Calculated properties

Pt5S3Se5Te2 (P3m1) | r2SCAN+D3(BJ) | mean density of states in a window of roughly ±0.4 eV centred on EF 0.234 states/eV per atom
Au2LaSi2 (I4/mmm) | PET-MAD-S 1.6 (machine-learned potential) | lowest optical phonon frequency at Γ (imaginary shown as negative) 49.07 cm^-1
Ge2O6Ti (P-31m) | r²SCAN (remark: without LO-TO splitting) | ω_max(Γ) 769 cm^-1
full-Heusler Co2MnSn, +1.5% strain applied along the [110] axis | PBEsol+DMFT | highest long-lived on-site d-electron moment in the paramagnetic (PM) phase 3.563 μ_B | maximum instantaneous local moment of a d shell 3.711 μ_B